DFT results

Task: estimate the DFT (LDA) result for AlN (wurtzite), Zn content 16.7% and Ti content 16.7% of cation sites (no applied stress, one SQS realization with cell contents Al32Zn8Ti8N48, uniformly poled (one domain)) (remark: the same calculation in r2SCAN+rVV10 missed its lab check).
Answer: piezoelectric constant d33 9.9 pm/V, piezoelectric constant d31 -3.9 pm/V, piezoelectric constant d15 -3.0 pm/V and piezoelectric constant d33,f of a clamped film (along c) 6.35 pm/V

Q: What does DFT-PBEsol give for aluminum- and cerium-doped Pca2_1 Hf0.5Zr0.5O2 with the two dopants on 6.25% and 3.12% of the cation sites respectively and 1.56% of the O sites vacant for charge compensation (zero stress, single Zr15Hf14Al2CeO63 SQS, single domain, axis 1 ∥ long axis, axis 3 ∥ P (fluorite reference)) (remark: not checked against measurements)?
A: The piezoelectric constant d33 is -3.5 pm/V, the piezoelectric constant d31 is -1.8 pm/V, the piezoelectric constant d32 is -2.8 pm/V, the piezoelectric constant d15 is -2.3 pm/V, the piezoelectric constant d24 is 11.1 pm/V and the piezoelectric constant d33,f of a clamped film (along c) is -4.95 pm/V.